First-principles data

| crystal | case | theory | remark | binding energy of occupied level 12 (counted from the highest, with levels of like energy grouped) [eV] | binding energy of occupied level 13 (counted from the highest, with levels of like energy grouped) [eV] | binding energy of occupied level 14 (counted from the highest, with levels of like energy grouped) [eV] |
|---|---|---|---|---|---|---|
| gaseous tBuOH | name: tert-butanol | G0W0@ωB97X-D3(BJ)//ωB97X-D3(BJ) | not checked against measurements | 22.6 | 25.2 | 31.6 |